Calculated properties

LDA (VWN) gives a sheet of 1T-TiSSe in P3m1 (3 layers) (remark: doubtful: the k-mesh, or the interpolation on it, may be too coarse) a DOS within ~0.2 eV of EF of 0.272 states/eV per atom.

r2SCAN+D3(BJ) gives a Ge substitutional on Ga (GeGa) in tetragonal GaAl5As6 in P-4m2, tetragonal (1-in-4 replacement) (remark: doubtful) a net spin magnetic moment per cell of 0.111 Bohr magnetons and a largest local spin magnetic moment μ_spin of 0.019 Bohr magnetons.

PBEsol+DMFT predicts that MgTiZn in P4/nmm has a maximum long-time d-shell magnetic moment in the paramagnetic phase of 0.246 Bohr magnetons, a maximum equal-time d-shell moment of 1.722 Bohr magnetons and a quasiparticle mass renormalization of 1.195.

r2SCAN meta-GGA predicts that the (0 1 0) face of monoclinic La2IrPd in P21/m, monoclinic (4.4 Å thick film) has a DOS within ~0.2 eV of EF of 0.668 states/eV per atom.

HSE06 hybrid DFT gives a neutral Se vacancy (site 1 of 3) in Zn2SeTe in Cm (36-atom cell) a calculated largest energy gap near the Fermi level of 1.826 eV and a calculated HOMO-LUMO energy gap ΔEHL of 1.826 eV. Experimentally, undoped ZnSe0.5Te0.5 (alloy, F-43m) has a band gap of 2.3 eV.

r2SCAN+SOC gives the (11-20) face of hexagonal V4InC2As in P-6m2, hexagonal (7.6 Å thick film) a DOS within ~0.2 eV of EF of 0.786 states/eV per atom.

GGA-PBEsol predicts that the (001) surface of Ce2Ni2Sn in Immm (7.7 Å film) has a DOS within ~0.2 eV of EF of 2.585 states/eV per atom, a near-EF spin polarization of 68.61 % and a largest local spin magnetic moment μ_spin of 0.806 Bohr magnetons.

GGA-PBEsol predicts that rhombohedral NaCd4As3 in R-3m, rhombohedral has a DOS within ~0.2 eV of EF of 0.042 states/eV per atom.

PBEsol+D3 gives a thin film exposing the (110) face of magnesium metagermanate (t ≈ 8 Å, outermost O atoms replaced with Se) (remark: doubtful) an E_vac − EF of 4.83 eV.

GGA-PBEsol gives a neutral Ge interstitial in Rh2Zn4GeSi in P-6m2 (32-atom cell, from the pure elements) a defect formation enthalpy ΔHf of 1.57 eV.

r2SCAN meta-GGA predicts that monoclinic Sn3SiSe5O3 in C2, monoclinic has a mean nearest-neighbour (NN) separation for oxygen of 1.861 angstrom and a mean nearest-neighbour (NN) separation for selenium of 2.446 angstrom.

HSE06 hybrid DFT predicts that monoclinic Sr2AuBiO6 in C2/m, monoclinic has a calculated largest energy gap near the Fermi level of 3.074 eV and a calculated HOMO-LUMO energy gap ΔEHL of 3.074 eV.

r2SCAN meta-GGA predicts that the (1 1 0) face of cubic YRhSb in F-43m, cubic (9.1 Å thick film) has a surface energy per unit area of 1.10 J m-2.

HSE06 hybrid DFT gives a Mn substitutional on Ru (MnRu) in monoclinic RuIr2Cu2Al4 in C2, monoclinic (1-in-4 replacement) a substitution energy E_sub of -0.31 eV.

WC gives Hg substituting for Zn in BaZnP2O7 in P-1 (1 in 4) (remark: doubtful: it includes the strain energy of another functional's geometry) a substitution energy E_sub of 2.46 eV.

revTPSS predicts that a Pt substitutional on Ni (PtNi) in hexagonal CoNiAl6 in P-6m2, hexagonal (1-in-4 replacement) has a DOS within ~0.4 eV of EF of 0.338 states/eV per atom.

DFT-LDA predicts that the (1 0 0) face of monoclinic Pb4STe3 in C2/m, monoclinic (7.3 Å thick film) has an E_vac − EF of 5.13 eV.

BLYP+D3(BJ) gives a neutral O-site vacancy (VO) (next to 2 In and 1 Tl) in monoclinic K2TlInO4 in P2/m, monoclinic (32-atom supercell, elemental reference states) (remark: doubtful: it includes the strain energy of another functional's geometry) a defect formation enthalpy ΔHf of 3.57 eV.

GGA-PBEsol gives a thin film exposing the (001) face of Ni4S (ca. 10 Å thick) a DOS within ~0.2 eV of EF of 1.230 states/eV per atom.

GGA-PBEsol gives the (1 0 0) face of monoclinic Pd5Se4 in P21/c, monoclinic (12.9 Å thick film) an average distance from each atom to its closest neighbor of 2.401 angstrom, a film thickness (nucleus to nucleus) of 11.81 angstrom and a shortest interatomic distance of 2.375 angstrom.

r2SCAN meta-GGA predicts that NbAu2Ag in P4/mmm has a DOS within ~0.2 eV of EF of 0.567 states/eV per atom and a Fermi velocity averaged over the Fermi surface of 6.027 10⁵ m/s.

r2SCAN+SOC predicts that neutral Si on the Ge site (SiGe) (site 7 of 7) in monoclinic Ge7Si5 in Pm, monoclinic (24-atom cell, Si-rich growth conditions) (remark: doubtful: it includes the strain energy of another functional's geometry) has a defect formation enthalpy ΔHf of 0.01 eV.

r2SCAN meta-GGA gives the (1 0 0) face of monoclinic ScCuSe2 in C2/m, monoclinic (12.5 Å thick film) a conduction band minimum below the vacuum level of 4.18 eV.

HISS gives a neutral Mg-site vacancy (VMg) (site 1 of 3) in orthorhombic Mg5Zn3O8 in F222, orthorhombic (32-atom supercell) (remark: doubtful: a hybrid seldom loses a moment, so this one has probably kept a false state from its start) a calculated largest energy gap near the Fermi level of 4.088 eV, a calculated HOMO-LUMO energy gap ΔEHL of 0.000 eV, a net spin magnetic moment per cell of 0.000 Bohr magnetons and a largest local spin magnetic moment μ_spin of 0.344 Bohr magnetons.